| crystal | symmetry | case | theory | remark | E$_{vac}$ − E$_F$ [eV] |
|---|---|---|---|---|---|
| Sc$_4$PtAu$_2$Zn(11-20) | R-3m | thickness t = 7.0 Å | DFT-PBEsol | - | 3.70 |
| Ni$_6$In$_2$SnSb(11-20) | P-6m2 | thickness t = 6.2 Å | DFT-PBEsol | - | 4.65 |
| HfAuCuIn | - | slab cut parallel to the (110) plane, thickness ≈ 9 Å, Zn substituted for the outermost Cu | DFT (r2SCAN) | - | 4.36 |
| Hf2Ta2S4TeSe3 | - | sheet | DFT (r2SCAN) | doubtful | 5.03 |
| Pd$_2$In$_3$(11-20) | P-3m1 | thickness t = 6.8 Å | SCAN+rVV10 | - | 4.52 |
| Pd$_4$Au$_5$ | - | slab cut parallel to the (100) plane, slab thickness ca. 8 Å, Miller indices {110} in the underlying cubic lattice, Zn substitution at the outermost Au positions | DFT-PBEsol | - | 4.72 |
| Ca$_3$Pd$_2$Au(010) | Cmmm | thickness t = 22.2 Å | MS-B86bl | - | 2.62 |
| TiNb(110) | I4/mmm | thickness t = 14.7 Å | vdW-DF2 | - | 3.90 |
| RhAsP | P21/c | (001) surface, 8.2 Å film | optB86b-vdW | - | 5.09 |
| FeCoNi(001) | Pnma | thickness t = 7.4 Å | DFT (r2SCAN) | - | 4.08 |
| SrZrPI(11-20) | R3m | thickness t = 4.0 Å | DFT (LDA) | - | 3.03 |
| Sc$_5$ZrP$_6$(010) | C2/m | thickness t = 11.1 Å | BEEF-vdW | - | 4.18 |